Computed values

We ran DFT (r2SCAN) on Ba₂PdCu₃ [Fmmm] (remark: metallic, and in good metals electrons carry most of the heat) and found that its bulk over shear modulus is 2.20, its longitudinal sound speed is 3.48 km/s, its transverse sound speed is 1.85 km/s, its mean sound speed is 2.07 km/s, its Debye temperature is 212 K and its minimum lattice thermal conductivity is 0.47 W/(m K).

When FeOsZn [P4/nmm] is calculated with DFT (r2SCAN) (remark: metallic, and in good metals electrons carry most of the heat), the bulk over shear modulus is 1.70, the longitudinal sound speed is 4.87 km/s, the transverse sound speed is 2.80 km/s, the mean sound speed is 3.10 km/s, the Debye temperature is 389 K and the minimum lattice thermal conductivity is 1.0 W/(m K).

We ran DFT (r2SCAN) on La₅Pt [Cm] and found that its calculated band gap with spin-orbit coupling is 0.00 eV.

We ran DFT (r2SCAN) on Pt₂PdSb [P4/mmm] and found that its quadrupole coupling size (Sb) is 19.8 MHz and its highest NQR line (Sb) is 5.93 MHz.

We ran DFT (r2SCAN) on Ti₂Nb₃Zn₃ [Pmmm] and found that its log moment slope with log volume is 13.4 and its hydrostatic bulk modulus is 139 GPa.

We ran r2SCAN+U on Li₃Mn₃CrO₈ [C2/m] and found that its hole mass (along a) is 4.2 m_e and its hole mass (along b) is 5.0 m_e.

We ran r2SCAN+rVV10 on TlHfSe₂F [P2₁/m] and found that its energy of formation is -1.83 eV/atom.

When Cs₃NpS₄ [Cmmm] is calculated with r2SCAN+rVV10, the largest spin moment within a sphere is 2.38 μB.

When FrAlCr2O8 [P-3m1] is calculated with r2SCAN+U, the mean Bader charge (Fr) is 0.95 e, the mean Bader charge (Al) is 2.62 e, the mean Bader charge (Cr) is 2.24 e and the mean Bader charge (O) is -1.01 e.

When Ni₅B₃ [I4/mcm] is calculated with DFT (r2SCAN), the elastic constant (C11) is 393 GPa, the elastic constant (C12) is 209 GPa, the elastic constant (C13) is 222 GPa, the elastic constant (C33) is 348 GPa, the elastic constant (C44) is 111 GPa and the elastic constant (C66) is 116 GPa.

We ran DFT (r2SCAN) on Fe₂MnGa [I4/mmm] and found that its nearest neighbours (Fe–Fe) is 2.57 Å and its nearest neighbours (Mn–Ga) is 2.57 Å.

When Co₂NiPt [Pmma] is calculated with DFT (r2SCAN), the site moments (Ni) is 0.81 μB and the site moments (Pt) is 0.37 μB.

When Au5GeSb4 [I4/mmm] is calculated with DFT (r2SCAN) (remark: metallic, and in good metals electrons carry most of the heat), the bulk over shear modulus is 4.57, the longitudinal sound speed is 3.23 km/s, the transverse sound speed is 1.33 km/s, the mean sound speed is 1.50 km/s, the Debye temperature is 159 K and the minimum lattice thermal conductivity is 0.41 W/(m K).

When Y₂RhIn₃ [Pmm2] is calculated with DFT (r2SCAN), the width of hyperbolic range is 0.00 eV and the mean interband ε2 from 800 to 2500 nm is 32.

We ran r2SCAN+rVV10 on C₁₆H₁₈Br₂N₂Zn [P2₁/m] and found that its distance to the next valence band is 0.00 eV.

When TiMn4Sn [F-43m] is calculated with DFT (r2SCAN), the nearest neighbours (Mn–Mn) is 2.48 Å, the nearest neighbours (Mn–Sn) is 2.92 Å and the nearest neighbours (Ti–Mn) is 2.92 Å.